DFT results

Crystal, Space group, System, expt., Functional, Remark, Result
magnesium dicarbide, I4/mmm, "(001)-oriented surface, thickness t = 16.9 Å", -, DFT-PBE, -, electron affinity χ 4.79 eV
Fe2SbAsS2, Pc, -, -, MACE-MPA-0 (machine-learned potential), -, bulk modulus K 129 GPa
RuTiSr₂O₆, I4/m, "F-for-O substitution (6-fold site), 8.33% F-doped", -, LAK, -, DOS near EF (about ±0.4 eV) 0.192 states/eV per atom; near-EF spin polarization -95.55 %; net spin magnetization integrated over the cell 3 μB; largest single-site spin moment (m_max) 1.319 μB
Pt₃Se₄S₂, R3, "atomically thin sheet, 2 ML", -, optB88-vdW, doubtful, electron affinity χ 4.51 eV
BST 50/50, Fm-3m, -, -, rigid-ion Morse (force field), -, cell volume per atom 12.5 Å^3/atom
Ca₃AsBr₃, Pm-3m, -, -, DFT-PBEsol, -, shear modulus (VRH average) 24.53 GPa; polycrystalline Young's modulus (Hill) 60.54 GPa; elastic stiffness c11 90.54 GPa; elastic stiffness c12 11.66 GPa; elastic stiffness c44 17.67 GPa; Voigt-Reuss-Hill Poisson ratio ν_VRH 0.234
SnZrS₄, P2/m, "atomically thin sheet, layer number N = 1", -, DFT-HSE06, -, computed minimum direct band gap 1.808 eV
hcp copper, -, "(0001)-oriented surface, thickness t = 12.5 Å", Cu (Fm-3m): mean surface energy 1.67 J/m², EAM (force field), -, specific surface energy 1.22 J m-2
NiPtCo, P4/nmm, -, -, EAM (force field), -, cell volume per atom 12.0 Å^3/atom
TiHf₃N₄, Pmmm, "Zr-for-Hf substitution (site 1 of 2), 1-in-12 replacement", -, DFT-r2SCAN, -, cell length a 3.163 angstrom; lattice constant b 4.459 angstrom; c-axis lattice parameter 6.311 angstrom; average bond length at the dopant site (6 nearest neighbors) 2.268 angstrom; relative change in volume per atom 0.372 %
HfSi, -, "(10-10) film, about 13 Å thick, with Al for the outermost Si", -, DFT-PBE, -, DOS near EF (about ±0.2 eV) 0.487 states/eV per atom
1T-HfSe2, P-3m1, "sheet, 4 layers", -, r²SCAN+rVV10, -, ionisation energy 5.88 eV
SnSi5C4Ge2, P1, "neutral Si vacancy (site 2 of 5), 24-atom cell, from the pure elements", -, DFT-PBEsol, doubtful, formation enthalpy -0.37 eV
TiHfSi₂, Pmc2₁, "(010)-oriented surface, thickness t = 15.4 Å", -, SevenNet-0 (machine-learned potential), -, specific surface energy 2.12 J m-2
Ga3AlP3As, R3m, "neutral P-on-As antisite, 32-atom cell, from the pure elements", -, SevenNet-l3i5 (machine-learned potential), -, formation enthalpy -0.22 eV
SnCu₃, P6₃/mmc, "(0001)-oriented surface, thickness t = 4.2 Å", -, PET-MAD-S 1.6 (machine-learned potential), -, specific surface energy 1.08 J m-2